Mg2Pb5Se2Te5 in R3m
functional: SevenNet-0 (machine-learned potential)
cell volume per atom: 40 A^3/atom

BaPb2F6 in No. 71, 2.5 GPa
functional: r²SCAN
cell parameter a: 4.217 Å
b: 5.946 Å
c-axis lattice parameter: 12.58 Å
volumetric mass density: 7.009 g cm⁻³
average nearest-neighbor distance: 2.542 Å
shortest Pb–X distance (X in the first shell): 2.526 Å

Mg4SiGeO8 in No. 216
functional: HSE06+BSE
refractive index at 589 nm including excitonic effects: 1.807

Na2ScO6I in R-3
functional: SOGGA
cell volume per atom: 12 A^3/atom

CaPt2Ge2 in No. 139
functional: r²SCAN
product of resistivity and electron mean free path along the c direction: 13.47 10⁻¹⁶ Ω m²

Zr4SiGe3Te2Se2 in No. 42
functional: PBEsol
E_f: -1.0 eV atom⁻¹

CaMnSi2O6 in No. 148, uniaxial strain ∥ [11-20]: -1%
functional: HSE06
magnetic moment: 0.5 Bohr magnetons per atom

L12 MnNi3, uniaxial strain ∥ [001]: -2%
functional: HSE06
density of states within about 0.2 eV of the Fermi energy: 0.310 states/eV per atom
spin polarization near the Fermi level: -22.63 %
maximum spin magnetic moment on a single atom: 3.943 Bohr magnetons
E_strained − E_unstrained: 1.202 meV per atom
uniaxial stress (tension positive): -1.790 GPa
expt.: unstrained MnNi3 (Pm-3m): ordered moment 3.2 μB (for Mn, ordered alloy)

Ti2Ag in No. 139, uniaxial strain ∥ [001]: -1.5%
functional: PBEsol
lowest optical-branch frequency at the BZ center (negative for an imaginary mode): 135.0 cm⁻¹

Bi2OS2 in No. 129
functional: LDA
cell volume per atom: 21 A^3/atom

Zn3HgSe4 in No. 38
functional: r²SCAN
volumetric mass density: 5.781 g cm⁻³
average nearest-neighbor distance: 2.469 Å
cell parameter a: 4.098 Å
b: 9.808 Å
c-axis lattice parameter: 10.19 Å
average bond length from Hg to its 4 closest atoms: 2.643 Å

LaZn3Si in No. 107
functional: PBEsol
ρ(300 K): 24 μΩ cm